Simulation summary

Task: estimate the ωB97M(2)//PBE0-D3(BJ) result for the gas-phase reaction ZnCl(NHMe) → ZnHCl + HN=CH2 (remark: not checked against measurements).
Answer: enthalpy of activation, ΔH‡, at T = 298 K for one step 186.9 kJ mol⁻¹

Q: What does r²SCAN+rVV10//rev-vdW-DF2 give for the reaction Al(CH3CH(CH2)CH3)3(g) + Rh(acac)(CO)2(g) → RhAl(s) + CH3CCC(CH3)O(g) + 3 CH3C(CH2)CH3(g) + 2 CO(g) + H2(g) + H2O(g) (acac: acetylacetonate) (remark: this method missed its lab check, putting depositions too far uphill)?
A: The ZPE-uncorrected reaction energy (electronic energies only) is 3.49 eV, the thermodynamic driving force as ΔG of reaction at 200 °C, each gas at 1 bar is -1.51 eV, the thermodynamic driving force as ΔG of reaction at 300 °C, each gas at 1 bar is -2.44 eV and the thermodynamic driving force as ΔG of reaction at 400 °C, each gas at 1 bar is -3.36 eV.

Task: estimate the r²SCAN-D4/SMD//B3LYP-D4 result for the aqueous cleavage of the Si-N bond of Si(CH3)2(NH2)-NHSiH3 (a cluster model of SiCN) by HF2⁻ (3 further explicit waters, etchant at 1 mol/L, associative path) (remark: this method missed its lab check; the change with temperature is unreliable; probably overstates the barrier, as another protonated group would leave first; ωB97M-V's Si-N barriers are far below those from measured etch rates).
Answer: log10 k (Eyring, per bond, k in s⁻¹, 80 °C, 1 M etchant) 2.4

Q: What does r2SCAN meta-GGA give for a regular O atom near the interface of amorphous Al2O3 on β-Ga2O3(-201) (1.4 Å into the amorphous Al2O3 from interface 1, total charge +1, reaction: O-H → H on another O, sought towards the channel's middle) (remark: one path at one site in one model; only H's modes are counted; not checked against measurements)?
A: The ZPE correction to the forward barrier (H) is -0.142 eV, the zero-point vibrational energy (ZPVE) correction to the forward barrier height, deuterium case is -0.100 eV, the ΔE$_{ZPE}$,rev (H) is -0.140 eV, the zero-point energy correction to the reverse barrier for deuterium is -0.099 eV, the ΔE$_{ZPE}$ (reaction, H) is -0.002 eV and the difference in zero-point energy between products and reactants, with deuterium is -0.001 eV.